Compound & Space group & Functional & Remark & Result \\
\hline
AgPSe & Pnma & SOGGA & - & density of states within about 0.4 eV of the Fermi level 0.156 states/eV per atom \\
V2TaCrNb2C6 & C2 & r2SCAN+SOC & not the ground state & density of states within about 0.4 eV of the Fermi level 0.423 states/eV per atom; largest spin moment on one atom 2.304 μB; largest orbital moment on one atom, in size 0.003 μB \\